Calculated properties

compound & theory & remark & standard deviation over samples of the transition level (+1/-1, between each charge's most stable site) [eV] \\
\hline
H interstitial in an amorphous In-Sn mixed oxide (In:Sn = 5:1 by moles of metal) & HSE & a learned potential made the glass; not checked against measurements; the RPA puts such levels lower in energy; some of its traps are shallow in r2SCAN, and may ionise in a larger cell & 0.20 \\